Calculations on a surface N atom (bonded to 5 Ti, and to Hf of the adsorbate; 0.2 Å above the adsorbate-free surface's top heavy atom) beside the adsorbed product of the step Hf(NEtMe)4 → Hf(NEtMe)3* + NEtMe* on pristine TiN(100) (coverage = 0.86/nm2) with r2SCAN ΔSCF on r2SCAN+rVV10 geometries (remark: its lab check passed, but had no case like this; the product may have lower forms) yield an initial-state part of the N 1s shift (relative to the substrate's own line) of 0.21 eV.